Formula & Symmetry & Theory & Result \\
\hline
orthorhombic PdPtCu$_2$ & Cmmm & r2SCAN & Pd 4d partial density of states at the Fermi level per eV per Pd atom 0.48; Pt 5d partial density of states at the Fermi level per eV per Pt atom 0.78; Cu 3d partial density of states at the Fermi level per eV per Cu atom 0.32 \\
monoclinic Ba$_4$WN$_4$Cl$_2$ & P2$_1$/m & r2SCAN+rVV10 & C$_{46}$ -1.1 GPa \\
monoclinic Ba$_2$GaSnN & P2$_1$/m & r2SCAN+rVV10 & interband part of Im ε(ω) at a photon energy of 3 eV 7.1; interband part of Im ε(ω) at a photon energy of 5 eV 6.4 \\
orthorhombic Ba$_3$RhAg$_2$ & Pnma & r2SCAN & ρλ along the worst axis 46.7 ×10⁻¹⁶ Ω m² \\